Crystal	System	Method	Remark	ΔE_B(O 1s, initial state) with respect to the pristine-film O average [eV]	ΔE_B(O 1s, initial state) with respect to the same site in the defect-free cell [eV]
amorphous 5:1:6 indium-gallium-zinc oxide	O atom (bonded to 2 In, 1 Ga and 1 Zn; 3.24 Å from the defect) at an O vacancy (charge +2; the missing O was bonded to 2 In and 1 Ga; nearest metals In at 2.2 Å, Ga at 2.5 Å, Zn at 3.2 Å, Zn at 3.3 Å and In at 3.3 Å)	r²SCAN	not checked against measurements; a learned potential made the glass; includes a lasting rearrangement of the glass; without the cell's charged background, about 0.2 eV higher per unit of positive charge; with the core hole its sign may differ	0.10	-0.45
non-crystalline In-Ga oxide of metal composition In:Ga = 3:1	O atom (bonded to 4 In; to 3 In without the defect; 3.33 Å from the defect) at an O vacancy (charge +2; the missing O was bonded to 3 In and 1 Ga; nearest metals In at 2.4 Å, In at 2.4 Å, In at 2.7 Å, Ga at 3.0 Å and Ga at 3.5 Å)	r²SCAN	not checked against measurements; a learned potential made the glass; includes a lasting rearrangement of the glass; without the cell's charged background, about 0.2 eV higher per unit of positive charge; with the core hole its sign may differ	-0.04	0.08
amorphous 1:2:1 indium-gallium-zinc oxide	O atom (bonded to 1 In, 1 Ga and 1 Zn; 2.84 Å from the defect) at an O vacancy holding two H (charge +2; as one H on metal and a hydroxyl; the missing O was bonded to 1 In, 2 Ga and 1 Zn; nearest metals Ga at 1.7 Å, Ga at 2.2 Å, In at 2.4 Å, Zn at 2.5 Å and Zn at 3.6 Å)	r²SCAN	not checked against measurements; a learned potential made the glass; without the cell's charged background, about 0.2 eV higher per unit of positive charge; with the core hole its sign may differ	-0.22	-0.17
reduced-density amorphous InGaZnO4 (ρ = 5.24 g cm⁻³)	O atom (bonded to 1 Ga and 3 Zn; 3.22 Å from the defect) at an O vacancy (charge +2; the missing O was bonded to 1 Ga and 3 Zn; nearest metals Zn at 1.8 Å, Ga at 2.0 Å, Zn at 2.8 Å, Zn at 2.8 Å and In at 3.5 Å)	r²SCAN	not checked against measurements; a learned potential made the glass; includes a lasting rearrangement of the glass; without the cell's charged background, about 0.2 eV higher per unit of positive charge; with the core hole its sign may differ	0.35	0.34
amorphous 1:1:4 indium-gallium-zinc oxide	O atom (bonded to 4 Zn; 3.51 Å from the defect) at interstitial H (charge -1; as H on metal; nearest metals Zn at 1.7 Å, Zn at 1.7 Å, In at 2.8 Å, Ga at 3.0 Å and Zn at 3.4 Å)	r²SCAN	not checked against measurements; a learned potential made the glass; usually not the lowest form at this charge; without the cell's charged background, about 0.2 eV higher per unit of positive charge; with the core hole its sign may differ	-0.04	-0.04
amorphous In-Ga-Zn oxide (In:Ga:Zn = 2:1:2)	O atom (bonded to 3 In and 1 Zn; 2.83 Å from the defect) at an O vacancy (charge 0; the missing O was bonded to 2 In and 2 Zn; nearest metals Zn at 1.8 Å, In at 1.9 Å, Zn at 2.2 Å, In at 2.5 Å and In at 2.9 Å)	r²SCAN	not checked against measurements; a learned potential made the glass; it may ionize in a larger cell; with the core hole its sign may differ	0.21	0.26
amorphous 2:1:1 indium-gallium-zinc oxide	O atom (bonded to 4 In; 2.73 Å from the defect) at an O vacancy (charge 0; the missing O was bonded to 3 In and 1 Zn; nearest metals Zn at 1.8 Å, In at 1.9 Å, In at 2.1 Å, In at 2.2 Å and In at 3.6 Å)	r²SCAN	not checked against measurements; a learned potential made the glass; includes a lasting rearrangement of the glass; with the core hole its sign may differ	0.01	0.14
amorphous 1:3:2 indium-gallium-zinc oxide	O atom (bonded to 1 In and 2 Ga; 2.97 Å from the defect) at an O vacancy holding two H (charge +2; as one H on metal and a hydroxyl; the missing O was bonded to 2 In, 1 Ga and 1 Zn; nearest metals Ga at 1.7 Å, In at 2.2 Å, Zn at 2.6 Å, In at 2.7 Å and Ga at 3.7 Å)	r²SCAN	not checked against measurements; a learned potential made the glass; without the cell's charged background, about 0.2 eV higher per unit of positive charge; with the core hole its sign may differ	0.22	0.05
non-crystalline In-Ga oxide of metal composition In:Ga = 1:1	O atom (bonded to 2 In and 1 Ga; 2.81 Å from the defect) at an O vacancy (charge +2; the missing O was bonded to 1 In and 3 Ga; nearest metals In at 2.0 Å, Ga at 2.3 Å, Ga at 2.5 Å, Ga at 2.6 Å and Ga at 2.9 Å)	r²SCAN	not checked against measurements; a learned potential made the glass; without the cell's charged background, about 0.2 eV higher per unit of positive charge; with the core hole its sign may differ	-0.15	0.03
amorphous 1:1:2 indium-gallium-zinc oxide	O atom (bonded to 1 In, 1 Ga and 2 Zn; 3.81 Å from the defect) at an O vacancy (charge +2; the missing O was bonded to 2 In and 2 Zn; nearest metals In at 2.0 Å, Zn at 2.4 Å, In at 2.5 Å, Zn at 3.2 Å and Zn at 3.3 Å)	r²SCAN	not checked against measurements; a learned potential made the glass; includes a lasting rearrangement of the glass; without the cell's charged background, about 0.2 eV higher per unit of positive charge; with the core hole its sign may differ	0.03	0.12
amorphous 2:3:1 indium-gallium-zinc oxide	O atom (bonded to 1 In and 2 Ga; 2.61 Å from the defect) at interstitial H (charge -1; as H on metal; nearest metals In at 1.8 Å, Ga at 1.8 Å, Zn at 2.8 Å, Ga at 3.0 Å and In at 3.1 Å)	r²SCAN	not checked against measurements; a learned potential made the glass; usually not the lowest form at this charge; without the cell's charged background, about 0.2 eV higher per unit of positive charge; with the core hole its sign may differ	-0.61	-0.41
non-crystalline In-Ga oxide of metal composition In:Ga = 1:5	O atom (bonded to 2 In and 2 Ga; 3.95 Å from the defect) at interstitial H (charge -1; as a hydroxyl; nearest metals Ga at 2.4 Å, Ga at 2.7 Å, In at 2.7 Å, Ga at 2.9 Å and Ga at 3.6 Å)	r²SCAN	not checked against measurements; a learned potential made the glass; metals trap two of the electrons, and in HSE06 such forms are almost never as stable as charge +1; includes a lasting rearrangement of the glass; without the cell's charged background, about 0.2 eV higher per unit of positive charge; with the core hole its sign may differ	0.34	0.16